Q: What does r²SCAN+rVV10 give for YNi2(111) on ScNi2(111)?
A: The smallest cross-interface atomic separation is 2.38 Å.

Q: What does r²SCAN+rVV10 give for Nb(111) on SrZn2P2(0001)?
A: The smallest cross-interface atomic separation is 2.47 Å and the interfacial dipole energy is -0.138 eV.

Q: What does r²SCAN+rVV10 give for HoAs(100) on NbBO4(110)?
A: The smallest cross-interface atomic separation is 2.16 Å and the interfacial dipole energy is -1.29 eV.

Task: estimate the r²SCAN+rVV10 result for Er(0001) on CdZnTe2(112) [zincblende (110)], fit 3.
Answer: smallest cross-interface atomic separation 2.92 Å and interfacial dipole energy -0.873 eV

Task: estimate the r²SCAN+rVV10 result for Fm-3m ZrN(100) on Immm K2PtS2(001).
Answer: smallest cross-interface atomic separation 2.79 Å and interfacial dipole energy 1.44 eV

Task: estimate the r²SCAN+rVV10 result for Au(111) on RbLaO2(10-14), fit 2.
Answer: smallest cross-interface atomic separation 2.18 Å and interfacial dipole energy 2.39 eV

Q: What does r²SCAN+rVV10 give for Au(110) on Ca2Ta2O7(110)?
A: The smallest cross-interface atomic separation is 2.23 Å and the interfacial dipole energy is 0.538 eV.

Task: estimate the r²SCAN+rVV10 result for SiO2(100) (P41212) on Sc4C3(110), fit 2.
Answer: smallest cross-interface atomic separation 1.77 Å